Simulation summary

Crystal  Space group  Case  Theory  Peak p-type ZT at 900 K with the lattice thermal conductivity scaled from 300 K
ordered AgInTe1.5Se0.5  C2, monoclinic  temperature: 300  derived from AMSET without the carriers' screening of phonons (r2SCAN's bands fitted to HSE06's, with spin-orbit coupling), and from the phonons' Boltzmann equation (r2SCAN)  1.66
Ca3Al2As4  C2/c  -  derived from AMSET without the carriers' screening of phonons (r2SCAN's bands fitted to HSE06's, with spin-orbit coupling), and from the phonons' Boltzmann equation (r2SCAN)  0.41
Al2Ga2Au3CuTe8  P-4, tetragonal  temperature: 900, bands: hse06, carriers: holes, doping: 19  derived from AMSET without the carriers' screening of phonons (r2SCAN's bands fitted to HSE06's, with spin-orbit coupling), and from the phonons' Boltzmann equation (r2SCAN)  4.32
Ga2Se5  I4/m, tetragonal  temperature: 300  derived from AMSET without the carriers' screening of phonons (r2SCAN's bands fitted to HSE06's, with spin-orbit coupling), and from the phonons' Boltzmann equation (r2SCAN)  0.95
Pb3O4  P42/mbc  -  derived from AMSET without the carriers' screening of phonons (r2SCAN's bands fitted to HSE06's, with spin-orbit coupling), and from the phonons' Boltzmann equation (r2SCAN)  0.43
YBi3Te6  R-3m  temperature: 300  derived from AMSET without the carriers' screening of phonons (r2SCAN's bands fitted to HSE06's, with spin-orbit coupling), and from the phonons' Boltzmann equation (r2SCAN+rVV10)  0.6
hexagonal antiperovskite BiBa3N  -  temperature: 300  derived from AMSET without the carriers' screening of phonons (r2SCAN's bands fitted to HSE06's, with spin-orbit coupling), and from the phonons' Boltzmann equation (r2SCAN)  0.72